Ag5Pb2O6 (P-31m), (10-10) surface | DFT (r2SCAN) | H2O adsorption energy (r2SCAN): -0.86 eV | NH3 adsorption energy (r2SCAN): -1.03 eV | r2SCAN adsorption energy difference (H2O minus NH3): 0.162 eV
rhombohedral NiPtO2 (R-3m, no. 166), (01-12) surface | DFT (r2SCAN) | H2O adsorption energy (r2SCAN): -0.64 eV | NH3 adsorption energy (r2SCAN): -0.94 eV | r2SCAN adsorption energy difference (H2O minus NH3): 0.30 eV